DFT results

r²SCAN+rVV10 predicts that SrCuGe3 in I4mm has a formation energy from the elements of -0.36 eV per atom. r2SCAN meta-GGA predicts that the (012) surface of Mg2Cu in Fddd has a surface energy of 1.05 J/m². r²SCAN+rVV10 predicts that BaZrTeO6 in P312 has a weighted surface energy of the Wulff shape of 0.99 J/m², a relative area of the most exposed facet family in the Wulff construction of 40 %, a flatness of the crystal's equilibrium form of 1.38, an equilibrium crystal shape (ECS) elongation of 1, a Wadell sphericity of the Wulff polyhedron of 0.93 and an energy of formation for a particle 5 nanometres in size of -2.452 eV per atom. r2SCAN meta-GGA predicts that the Pd5GaAs(0 0 1) surface in P4/mmm has a surface energy of 1.53 J/m². RPBE predicts that the (100) surface of TiNb5C4 in C2/m has a H adsorption energy (RPBE) of -0.94 eV, a N adsorption energy (RPBE) of -3.55 eV and a DFT-RPBE ΔΔE_ads(H − N) of 2.604 eV. band alignment in G0W0 (on r²SCAN's bands) predicts that the (0 0 1) surface plane of Mg3Si4O10(O2) in Cc has a G0W0 ionization potential of the most stable surface of 10.11 eV and an E_vac − E_CBM (G0W0, most stable face) of 2.37 eV. r2SCAN meta-GGA predicts that the Gd3LuTa12O36(1 3 0) surface in Cm has a surface energy of 1.39 J/m². band alignment in G0W0 (on r²SCAN's bands) gives the inverse spinel MgIn2O4(1 1 0) surface in Imma an IP (G0W0) of 7.48 eV, an electron affinity from one-shot GW of 3.92 eV, a G0W0 driving force for photocatalytic hydrogen evolution at pH 7 of 0.11 eV, a G0W0 driving force for oxygen evolution at pH 7 of 2.23 eV and a lesser of the water reduction and oxidation margins at pH 7 from G_0W_0 band edges of the most stable face of 0.11 eV. r²SCAN+rVV10 gives PrAuTe2 in Pbcm a theoretical density of 8.57 g cm⁻³ and an energy relative to competing phases of 25 meV per atom. RPBE predicts that the BaGe2(0 0 1) surface in Pnma has a RPBE molecular adsorption energy of CO2 of -0.53 eV. r2SCAN meta-GGA predicts that ScHf3Zr2 in P-62m has a G of 55 GPa and an elastic modulus of 139 GPa. r2SCAN meta-GGA gives Mn3InC in Pm-3m a formation energy from the elements of -0.11 eV per atom. r²SCAN+U predicts that wolframite NiWO4 has a Li insertion capacity of 85 mAh/g. HSE06 hybrid DFT gives Zn3In2Te6 in R3 a theoretical minimum direct band gap of 1.56 eV and a theoretical band gap in the presence of spin-orbit coupling of 1.25 eV. r2SCAN meta-GGA gives ScV2O4 in I4_1/amd (remark: with most of the surface rearranged) a proportion of the equilibrium crystal habit covered by {001} faces of 0.0 %. r2SCAN meta-GGA predicts that the Rh2NbAl(1 0 2) surface in P4/mmm has a DFT-r2SCAN adsorption energy of atomic oxygen of -2.15 eV, a DFT-r2SCAN CO adsorption energy of -2.27 eV and a r2SCAN adsorption energy of O relative to that of CO of 0.115 eV.